{"formula": "polar orthorhombic hafnia-structured HfO2(110)/K(110) interface", "xc": "r2SCAN+rVV10", "remark": "this method failed a lab check: a work of adhesion's change between two substrates", "work of separation [J/m²]": 0.74, "work of adhesion (at most twice the metal's surface energy) [J/m²]": 0.26, "contact angle [degrees]": 0}